{"compound": "ZrSiO4", "space_group": "I41/amd", "system": "H_i-La_Zr pair, charge +2, spin 1, about C1 symmetry, nucleus: H with 1 O at 0.99 Å and 1 La at 2.67 Å, part of the defect, 6.53 Å from the atom with the most spin", "method": "HSE06", "remark": "the defect's images may have set the spin's place", "¹H HFC A_xx (principal value of smallest magnitude) [MHz]": -0.19, "intermediate-magnitude principal value of the ¹H hyperfine tensor [MHz]": -0.27, "largest-magnitude principal value of the ¹H hyperfine tensor [MHz]": 0.38}
{"compound": "ferroelectric orthorhombic HfO2", "system": "Ti_Hf-Sc_Hf pair, charge 0, spin 1/2, about C1 symmetry, nucleus: Sc with 7 O at 2.05 to 2.38 Å, part of the defect, 2.38 Å from the atom with the most spin", "method": "HSE06", "remark": "a lower, rearranged state exists; the electron may be partly the host's own", "Voronoi spin population of the atom [electrons]": -0.006, "atomic s spin population ρ_s (PAW sphere) [electrons]": -0.001, "local p-channel spin population (PAW-sphere projection) [electrons]": -0.001, "d-orbital spin population in the atom's PAW sphere [electrons]": -0.005}
{"compound": "α-cristobalite SiO2(101) with 4.9 Q³ silanols/nm²", "system": "surface O atom (bonded to H and Si, and to Mn of the adsorbate; level with the adsorbate-free surface's top heavy atom) beside the adsorbed product of the step O-H* + Mn(EtCp)2 → O-Mn(EtCp)* + EtCpH, coverage 0.61 per nm²", "method": "PBEsol ΔSCF on r²SCAN+rVV10 geometries", "remark": "its lab check passed, but had no case like this; the product may have lower forms", "E_B(O 1s) (adsorbate-free surface E_vac = 0, calibrated to one experimental line) [eV]": 538.97, "O 1s relative binding energy (substrate line set to zero) [eV]": 1.02}
{"compound": "amorphous In-Ga-Zn-O (In:Ga:Zn = 2:1:3)", "system": "Zn atom (bonded to 4 O; to 5 O without the defect; 2.34 Å from the defect) at an O vacancy holding one H (charge +1; as H on metal; the missing O was bonded to 1 Ga and 3 Zn; nearest metals Zn at 1.8 Å, Zn at 2.0 Å, Zn at 2.3 Å, Ga at 2.9 Å and Zn at 3.4 Å)", "method": "r2SCAN", "remark": "such values missed their lab check; a learned potential made the glass", "C_Q (e²qQ/h) of ⁶⁷Zn [MHz]": -10.7, "quadrupole asymmetry parameter η": 0.47}
{"compound": "interstitially incorporated In in amorphous Y2O3", "system": "Fermi level at mid-gap", "method": "DD-PBE0 on r²SCAN geometries", "remark": "not checked against measurements; a learned potential made the glass", "equilibrium charge state [e]": 3}
{"compound": "TiB2", "space_group": "P6/mmm", "system": "AlB2-type structure, in shear on (0001) along [2-1-10], other stresses relaxed", "method": "r2SCAN", "elastic strain energy per atom at a shear strain of 21% [meV atom⁻¹]": 270.5, "elastic strain energy per atom at a shear strain of 24.5% [meV atom⁻¹]": 351.7, "elastic strain energy per atom at a shear strain of 28% [meV atom⁻¹]": 436.8, "elastic strain energy per atom at a shear strain of 31.5% [meV atom⁻¹]": 522.8, "elastic strain energy per atom at a shear strain of 35% [meV atom⁻¹]": 607.5, "elastic strain energy per atom at a shear strain of 38.5% [meV atom⁻¹]": 689.5}
{"compound": "CH3CH(CH2)CH3 adsorbed on Al-terminated γ-TiAl(110) precovered with 4.4 Al(CH3) per nm²", "system": "1.37 nm² cell", "method": "optB88-vdW//rev-vdW-DF2", "remark": "the same calculation in rev-vdW-DF2 missed its lab check on clean surfaces", "reaction energy of formation from gaseous CH4 and gaseous H2 [eV]": 2.26, "change in adsorption energy relative to the clean surface (positive = weaker binding) [eV]": -0.01}
{"compound": "gas-phase ligand exchange MoOCl3 + (CH3)3CNH2 → MoO((CH3)3CNH)Cl2 + HCl", "method": "transition-state theory with Eckart tunneling on ωB97M-V//ωB97X-D3(BJ)", "remark": "this method missed its lab check on rates; the pair may be trapped as a complex", "log10 k_HPL at 100 °C (k in cm³/molecule/s)": -19.0, "log10 k_HPL at 200 °C (k in cm³/molecule/s)": -18.3, "log10 k_HPL at 300 °C (k in cm³/molecule/s)": -17.9, "log10 k_HPL at 400 °C (k in cm³/molecule/s)": -17.5}